Computed values

a-ZrO2 with a Co metal gate | r²SCAN with HSE06 band edges (remark: a learned potential made the glass; doubtful) | Schottky barrier to the valence band 3.54 eV
a-HfO2 with a Ca metal gate | r²SCAN with HSE06 band edges (remark: a learned potential made the glass; doubtful) | Schottky barrier to the valence band 4.65 eV
a-Al0.8B0.2O0.33N0.78/GaN | r²SCAN with hybrid band edges (remark: a learned potential made the glass) | valence-band offset ΔEv (barrier for holes from GaN into Al0.8B0.2O0.33N0.78) 0.0260 eV
a-HfO2 with a Zr3Bi metal gate | r²SCAN with HSE06 band edges (remark: a learned potential made the glass; doubtful) | Schottky barrier to the valence band 4.30 eV
amorphous Er2Si2O7 on 4H-SiC | r²SCAN with hybrid band edges (remark: a learned potential made the glass; 4f levels left out) | valence-band offset ΔEv (barrier for holes from 4H-SiC into Er2Si2O7) 2.40 eV
TaW on amorphous HfO2 | r²SCAN with HSE06 band edges (remark: a learned potential made the glass; doubtful) | Schottky barrier to the valence band 4.04 eV
a-ZrO2 with a Ti3Ru metal gate | r²SCAN with HSE06 band edges (remark: a learned potential made the glass; doubtful) | Schottky barrier to the valence band 4.10 eV
a-ZrO2 with a MoRh metal gate | r²SCAN with HSE06 band edges (remark: a learned potential made the glass; doubtful) | Schottky barrier to the valence band 3.65 eV